DFT results

formula & system & theory & remark & (0/-1) charge transition level above the VBM of 4H-SiC [eV] \\
\hline
O vacancy near the polar 4H-SiC/SiO2 interfaces (model 3) & 0.8 Å into the amorphous SiO2 from interface 1, the Si face, (0001), of 4H-SiC against SiO2, at a site bonded to 2 Si & DFT-r2SCAN & one site in one model; one charge is only metastable; the carrier is trapped on other atoms nearby; the same calculation in HSE06 missed its lab check & 2.99 \\